Computed values

compound & space group & system & method & remark & result \\
\hline
ZrO2:(Gd,F) in the polar Pca2₁ phase, 3.12% cation-site Gd and 1.56% anion-site F & - & zero stress, single Zr31GdO63F SQS, homogeneous polarization switching via Pbcm, O ions crossing the cation planes & r2SCAN+rVV10 & - & mean travel of the anions relative to the cations 0.702 Å; effective charge of an anion over its travel -1.99 e \\
melt-quenched amorphous InGaZnO4 (quench rate 3 K/ps) & - & Zn atom (neighbours O at 1.93, 2.01 and 2.11 Å; H at 1.78 Å; nearest metal Ga at 2.79 Å; 1.66 Å from the defect) at an O vacancy holding one H (charge -1; as H on metal; the missing O was bonded to 2 In, 1 Ga and 1 Zn; nearest metals Zn at 1.7 Å, Ga at 1.7 Å, In at 2.0 Å, In at 2.3 Å and Zn at 3.2 Å) & HSE06 ΔSCF on r2SCAN geometries & not checked against measurements; a learned potential made the glass; it may ionize in a larger cell; metals trap two of the electrons, and in HSE06 such forms are almost never as stable as charge +1; without the cell's charged background, about 0.2 eV higher per unit of positive charge & core-level Zn 2p binding-energy shift (relative to its element's mean in the defect-free film) 0.08 eV \\
free-standing (101)-oriented anatase TiO2 film (I41/amd, 4 cation layers thick) & - & clean slab & HSE06 on r2SCAN+rVV10 geometries & not checked against measurements & surface energy (mean of both faces) 0.59 J/m2; magnitude of the difference between its faces' vacuum levels 0.00 eV \\
freestanding (100)-oriented antipolar Pbca ZrO2 thin film with a thickness of 6 cation layers & - & indexing cell 10.1 Å × 5.3 Å × 5.1 Å, NH3 uptake of 2 per 27 Å² per side & HSE06 on r2SCAN+rVV10 geometries & not checked against measurements; sensitive to the arrangement of H & magnitude of the difference between its faces' vacuum levels 0.00 eV; change in ionisation energy from the bare film (from the bulk band edge, mean of both faces) -3.20 eV \\
clean (0001) facet of Ru & - & reaction Hf(OtBu)4 → C16H35HfO4* + H* (by C-H scission; Hf(OtBu)4 = tetrakis(tert-butoxo)hafnium) at a full inhibitor layer of pyridine (bound by pyridine → pyridine*; 2.5 per nm²), at a gas pressure of 10 Pa, in a 1.57 nm² simulation cell & transition-state theory on optB88-vdW//r2SCAN+rVV10 & not checked against measurements; assumes that the H is carried off; the inhibitors move aside, over an unknown barrier; with estimated vibrations & log10 of the net rate per site in s⁻¹, ignoring competing reactions (150 °C) -13.1; log10 of the net rate per site in s⁻¹, ignoring competing reactions (250 °C) -11.7; log10 of the net rate per site in s⁻¹, ignoring competing reactions (350 °C) -10.7 \\
Ti2CN & I41/amd & H migration by the interstitial mechanism, no tunneling, in the fastest direction, along [001] & r2SCAN+rVV10 + harmonic transition-state theory on rescaled r2SCAN geometries and vibrations & not checked against measurements; most of the impurity would be trapped at vacancies, so a measured diffusivity would be lower & log10 of the diffusivity in m²/s (100 °C) -12.5; log10 of the diffusivity in m²/s (400 °C) -9.7; log10 of the diffusivity in m²/s (800 °C) -8.4; activation energy of diffusion (Arrhenius slope at 400 °C) 0.46 eV; log10 of the diffusion prefactor D0 in m²/s (400 °C) -6.3 \\
amorphous oxide of In and Ga in the atomic ratio 2:1 & - & O atom (bonded to 3 In at 2.09 to 2.17 Å), pristine, quenched model 1 & HSE06 on r2SCAN geometries & such values missed their lab check; a learned potential made the glass & quadrupole coupling C_Q of ¹⁷O 4.02 MHz \\
Cu at a Sc site of the [1-10] Σ3 (112) symmetric tilt grain boundary in ordered L1_2 Al3Sc & - & lowest-energy site, one solute atom per 1.64 nm² & DFT (r2SCAN) & - & shortest Cu-Al distance from the solute 2.66 Å; shortest Cu-Sc distance from the solute 2.91 Å; Bader charge of the Cu solute -0.91 e; Voronoi volume of the Cu solute 17.8 Å³ \\
wurtzite Zn0.67Mg0.33O with Hf on 4.17% of the cation sites and compensating vacancies on 4.17% of the cation sites & - & stress-free, one quasi-random Zn28Mg16Hf2O48 cell, single domain & r2SCAN+rVV10 & this method missed its lab check & piezoelectric constant d33 44.9 pm/V; piezoelectric constant d31 -16.4 pm/V; piezoelectric constant d15 -8.3 pm/V; piezoelectric constant d33,f of a clamped film (along c) 16.57 pm/V \\
gaseous MgF(NH2) & - & name: amidofluoromagnesium & binary-encounter-Bethe (BEB) theory on Hartree-Fock orbitals with an ωB97M-V threshold & not checked against measurements & total electron-impact ionization cross section at 10 eV 0.103 Å²; total electron-impact ionization cross section at 12 eV 0.402 Å²; total electron-impact ionization cross section at 15 eV 0.872 Å²; total electron-impact ionization cross section at 20 eV 2.15 Å²; total electron-impact ionization cross section at 30 eV 3.97 Å²; total electron-impact ionization cross section at 50 eV 5.55 Å² \\
Ge-doped t-Hf0.5Zr0.5O2 (P42/nmc) with 6.25% cation substitution and 3.12% of O sites vacant, the vacancies left uncompensated & - & fully relaxed, single Hf15Zr15Ge2O62 SQS & r2SCAN+rVV10 & the cell is held, and may deform if free & mean Born effective charge of Ge 2.88 e; mean Born effective charge of Hf 5.30 e; mean Born effective charge of Zr 5.39 e; mean Born effective charge of O -2.68 e \\
SiH2I(ads) → SiH2(ads) + I(ads) on NiSi(111) with mixed Ni/Si termination & - & - & harmonic transition-state theory on r2SCAN+rVV10//rev-vdW-DF2 & the same calculation in rev-vdW-DF2 missed its lab check on barriers & log10 of the forward rate constant in s⁻¹ (200 °C) 11.1; log10 of the forward rate constant in s⁻¹ (300 °C) 11.4; log10 of the forward rate constant in s⁻¹ (400 °C) 11.6; log10 of the backward rate constant in s⁻¹ (300 °C, per site at unit coverages) 5.8 \\